## hexagonal BiGa4In in P6/mmm, no. 191
PET-OMat-S (machine-learned potential) results
remark: doubtful: it relaxed to a cell whose proportions differ from the given one's by over 8%
average volume per atom: 23.4 Å³ per atom

## tetragonal VTa5Si2 in P-4m2, no. 115
PET-OMat-S (machine-learned potential) results
average volume per atom: 16.3 Å³ per atom

## Ca3Zn2Ge4 in C2/m
r²SCAN results
average volume per atom: 21.1 Å³ per atom

## monoclinic GaIn2TeSe2 in Cm, no. 8
r²SCAN+D3(BJ) results
average volume per atom: 29.9 Å³ per atom